DFT results

1. Ca2ScVO6 (I4/m, no. 87), -2% isotropic strain within the (001) plane: LDA volume per atom 10.6 A^3/atom
2. BaPbZr2O6 (P4/mmm), +1% biaxial strain in the (001) plane, other dimensions held: PBE (remark: doubtful) electron band mass 0.48 m_e
3. ordered Sn0.5Ge0.125Si0.375 (Pmm2, no. 25), -2.4% isotropic strain within the (010) plane: rSCAN volume per atom 26.7 A^3/atom
4. ordered PtGe0.125Si0.875 (Pm, no. 6): SevenNet-l3i5 (machine-learned potential) E_f -0.66 eV per atom
5. ordered BaZr0.5Ti0.5O3 (Pmm2, no. 25), external pressure of 3 GPa: PBE volume per atom 14.0 A^3/atom
6. VHI (P6_3/mmc, no. 194): PBE lattice constant a 4.802 Å, cell length c 7.146 Å, crystal density 4.162 g/cm³, nearest-neighbor distance averaged over all atoms 2.115 Å
7. ordered Mg0.5Cd0.25Zn0.25O (Pm, no. 6), +0.8% isotropic strain within the (001) plane: PBE directionally averaged hole effective mass (harmonic mean) 0.836 m_e, total energy per atom referenced to zero strain 0.705 meV/atom, mean in-plane stress σ∥ (positive = tensile) 1.198 GPa
8. NaNiO2 (sodium nickel dioxide) (P2_1/c, no. 14), +3% isotropic strain within the (001) plane: AM05 (remark: doubtful) density of states N(E) averaged over approximately EF ± 0.2 eV 0.220 states/eV per atom, spin polarisation of the electronic states near the Fermi level 81.67 %
9. PdNi3GeSi3 (Pm, no. 6), -0.75% isotropic strain within the (100) plane: PBEsol largest Ge–ligand distance in the first coordination shell 2.798 Å, (100) out-of-plane strain 0.683 %
10. MgCo6P4 (P-6m2, no. 187), in the MgRh6P4 lattice: r2SCAN density of states N(E) averaged over approximately EF ± 0.4 eV 0.599 states/eV per atom, spin polarisation of the electronic states near the Fermi level -4.57 %, largest atomic spin magnetic moment 0.936 Bohr magnetons
11. GaVO4 (gallium orthovanadate) (Cmmm, no. 65): PBEsol volume per atom 9.9 A^3/atom
12. ordered W0.5Mo0.5Se2 (P-6m2, no. 187), +1.5% biaxial (0001) strain at constant perpendicular cell length: LDA total energy per atom referenced to zero strain 6.032 meV/atom, mean in-plane stress σ∥ (positive = tensile) 3.494 GPa
13. TiWRu2 (P4/mmm, no. 123): MACE-MPA-0 (machine-learned potential) Hill-averaged shear modulus GH 122.4 GPa, E_Hill 320.4 GPa, elastic modulus C11 436.9 GPa, elastic modulus C12 145.7 GPa, elastic modulus C13 219.4 GPa, elastic modulus C33 496.3 GPa
14. Al4SbPS3 (P-6m2, no. 187), external pressure of 2 GPa: PBE volume per atom 20.5 A^3/atom
15. ordered Sb2Te0.5Se0.5 (P-3m1, no. 164), +2.25% [0001] uniaxial strain: PBEsol total energy per atom referenced to zero strain 1.418 meV/atom, applied uniaxial stress (σ > 0 for tension) 0.835 GPa
16. VSnSSe3, ultrathin sheet: revPBE magnetization M 0.13 Bohr magnetons per atom